DFT results

1. H-doped Σ3 (112)[1-10] symmetric tilt grain boundary of fcc Al, most favorable segregation site, 1 solute per 0.78 nm²: r²SCAN shortest H-Al distance from the solute 1.75 Å, Bader charge of the H solute -1.00 e, Voronoi volume of the H solute 11.8 Å³
2. θ-CuAl2 (112)[1-10] STGB with interstitial H, most favorable segregation site, 1 solute per 0.83 nm²: r²SCAN shortest H-Al distance from the solute 1.68 Å, Voronoi volume of the H solute 11.5 Å³